Computed values

formula; symmetry; system; theory; remark; local p-channel spin population (PAW-sphere projection) [electrons]
monoclinic HfO2; -; Ir-for-Hf substitution, charge +2, spin 3/2, about C1 symmetry, nucleus: O with 1 Ir at 1.88 Å and 2 Hf at 2.29 to 2.33 Å, 1.88 Å from the atom with the most spin; hybrid DFT (HSE06); the ground state is unsure; 0.289
α-quartz SiO2; P3221; defect pair of a Ge-for-Si substitution and interstitial Cu, charge +2, spin 1/2, about C1 symmetry, nucleus: O with 2 Si at 1.63 to 1.66 Å, 2.46 Å from the atom with the most spin; hybrid DFT (HSE06); -; 0.012
alpha-Al2O3; R-3c; Ga on Al's site next to Hf on Al's site, charge 0, spin 1/2, about C3 symmetry, nucleus: O with 3 Al at 1.85 to 2.00 Å and 1 Ga at 1.87 Å, 1.87 Å from the atom with the most spin, mean of 3 alike; hybrid DFT (HSE06); this charge is never the stable one; 0.020
β-Ga2O3; C2/m; Be on Ga's site, charge +1, spin 1, on the Ga site with 4 O at a mean 1.84 Å, about C1 symmetry, nucleus: O with 1 Be at 1.79 Å and 2 Ga at 2.15 to 2.18 Å, with the most spin; hybrid DFT (HSE06); a lower, rearranged state exists; 0.736